Simulation summary

Task: estimate the DFT-r2SCAN result for rhombohedral CaCoNi2Ga4 in R-3m (under biaxial strain of +0.75% in the (10-10) plane).
Answer: out-of-plane strain ε_⊥ for the (10-10) orientation -0.567 %

Task: estimate the r²SCAN+D3(BJ) result for monoclinic MnIrO4 in P21 (remark: doubtful).
Answer: atomic volume 11.2 Å3/atom

Q: What does PET-MAD-S 1.6 (machine-learned potential) give for Ba3Ag2Bi4 in C2/m?
A: The bulk modulus K is 34 GPa.

Task: estimate the HSE12s result for rhombohedral tungsten diboride (WB2) in R-3m.
Answer: DOS within ~0.2 eV of E_F 0.247 states/eV per atom

Task: estimate the MS0 result for orthorhombic Pb2ZnS2Se in Cmc21 (remark: doubtful: it includes the strain energy of another functional's geometry).
Answer: formation energy from the elements -0.47 eV atom⁻¹

Q: What does DFT-HSE06 give for AlGaSSe2 in Pmm2?
A: The formation energy from the elements is -0.87 eV atom⁻¹.

Task: estimate the DFT-PBEsol result for tetragonal RuMn2Al3 in P4/mmm.
Answer: DOS within ~0.2 eV of E_F 0.742 states/eV per atom, spin polarisation in the vicinity of the Fermi level -62.91 % and maximum spin magnetic moment on a single atom 2.061 μ_B

Q: What does PET-OMat-S (machine-learned potential) give for monoclinic Zr4PdPt3Ge4 in Pm?
A: The atomic volume is 17.4 Å3/atom.